Computed values

r²SCAN+rVV10 predicts that a 4-atom Mg nanocluster on a single-layer 1T-HfS2 nanosheet (energetically preferred flat adsorption geometry) (remark: the flat form isn't level) has a shortest Mg-Mg internuclear distance in the cluster of 3.02 Å, a minimum distance to surface S atoms of 2.46 Å, a total Bader charge of the cluster of 3.93 e, a cluster net spin magnetic moment from Hirshfeld analysis of 0.0 Bohr magnetons and a cluster–support adhesion energy, E_adh (gas-phase cluster fixed in the adsorbed geometry as reference, positive for binding) of 4.73 eV.